Within v2-sregTM, TaPd [P4/nmm] is found to have an average DOS within approximately ±0.4 eV of the Fermi level of 0.601 states/eV per atom.
Neutral Pt on the Sc site (Pt<sub>Sc</sub>) (site 2 of 3) in Sc<sub>5</sub>PtNi<sub>4</sub> [P4/mmm] (simulation box of 40 atoms) was studied in DFT (PBEsol), where its average DOS within approximately ±0.4 eV of the Fermi level equals 0.641 states/eV per atom.
Within r2SCAN+D3(BJ), W substituting for Mo in NbMoS2Se2 [P-6m2] (1 in 4) (remark: doubtful: the cells may differ in a second way, such as a distortion that only some of them made, so their differences needn't come from the stated change) is found to have an average DOS within approximately ±0.4 eV of the Fermi level of 0.432 states/eV per atom.
Sn incorporated on the Ga sublattice (Sn<sub>Ga</sub>) (13-fold site) in YRuCo<sub>2</sub>Ga<sub>4</sub> [R-3m] (1/16 substitution) was studied in r2SCAN+SOC, where its average DOS within approximately ±0.4 eV of the Fermi level equals 0.518 states/eV per atom.
Within optPBE-vdW, a neutral vacancy on the vanadium sublattice (v<sub>V</sub>) in Ti<sub>2</sub>VAu [P4<sub>2</sub>/mmc] (simulation box of 32 atoms) (remark: doubtful) is found to have an average DOS within approximately ±0.4 eV of the Fermi level of 1.086 states/eV per atom, a spin polarization near the Fermi level of 0.10 %, a total spin magnetic moment of the cell of 3.002 Bohr magnetons and a highest spin magnetic moment among all atomic sites of 1.535 Bohr magnetons.
Within SOGGA, Co incorporated on the Ni sublattice (Co<sub>Ni</sub>) (8-fold site) in Hf<sub>2</sub>IrNi<sub>3</sub>Si<sub>4</sub> [P-4m2] (1/12 substitution) is found to have an average DOS within approximately ±0.4 eV of the Fermi level of 0.327 states/eV per atom.
Within r2SCAN+SOC, N incorporated on the C sublattice (N<sub>C</sub>) (site 2 of 7) in Sn<sub>2</sub>Si<sub>6</sub>C<sub>7</sub>Ge [Cm] (1/14 substitution) is found to have an average DOS within approximately ±0.4 eV of the Fermi level of 0.114 states/eV per atom.
Within HSE06 hybrid DFT, Ba<sub>4</sub>Ga<sub>3</sub>Ge [Pmm2] is found to have an average DOS within approximately ±0.4 eV of the Fermi level of 0.700 states/eV per atom.
Within r2SCAN+SOC, As incorporated on the P sublattice (As<sub>P</sub>) in Ti<sub>8</sub>C<sub>3</sub>P<sub>2</sub>N<sub>3</sub> [P-3m1] (12.5% As doping) is found to have an average DOS within approximately ±0.4 eV of the Fermi level of 0.324 states/eV per atom.
Within HISS, Ag substituting for Fe in tetragonal Fe2B [I4/mcm] (1 in 16) is found to have an average DOS within approximately ±0.4 eV of the Fermi level of 0.243 states/eV per atom, a spin polarization near the Fermi level of -2.22 %, a total spin magnetic moment of the cell of 39.29 Bohr magnetons and a highest spin magnetic moment among all atomic sites of 3.001 Bohr magnetons.
NaNi<sub>2</sub>In<sub>2</sub> [P-1] was studied in r2SCAN+rVV10, where its average DOS within approximately ±0.4 eV of the Fermi level equals 0.565 states/eV per atom.
Ta2MoWN2 [P4mm] was studied in r2SCAN-L, where its average DOS within approximately ±0.4 eV of the Fermi level equals 0.240 states/eV per atom.